We ran r²SCAN on Hg-site Al (Al_Hg) in stannite Cu₂HgGeS₄ in I4̄2m, No. 121 (under +1.5% of biaxial strain in the (001) plane, 1 in 4) and found that its ΔE_sub is -1.2 eV. We ran LDA on Sn-site Ga (Ga_Sn) (next to 1 Ge and 3 Sn) in GeSn₃ in P2/m, No. 10 (8.33% Ga) and found that its lattice parameter a is 7.589 Å, its cell parameter along the b axis is 4.378 Å, its cell parameter along the c axis is 7.650 Å, its avg. dopant–NN distance (4 neighbors) is 2.572 Å and its lattice volume change on a per-atom basis is -3.106 %.